{"compound": "Cu5Pt3Co", "space_group": "Fmm2", "method": "MACE-MPA-0 (machine-learned potential)", "formation energy [eV per atom]": -0.07}
{"compound": "ThFr2I6", "space_group": "P-3m1", "method": "PET-MAD-S 1.6 (machine-learned potential)", "formation energy [eV per atom]": -1.80}
{"compound": "FePdSb4", "space_group": "P21/c", "method": "DFT-HSE06", "remark": "doubtful: it includes the strain energy of another functional's geometry", "formation energy [eV per atom]": 0.02}
{"compound": "ZrAg3KSeS3", "space_group": "R3m", "method": "DFT-r2SCAN", "formation energy [eV per atom]": -0.92}